First-principles data

- Ta4Nb4CP7 (space group Imm2, orthorhombic): rev-vdW-DF2 (remark: doubtful: it includes the strain energy of another functional's geometry) heat of formation -0.85 eV/atom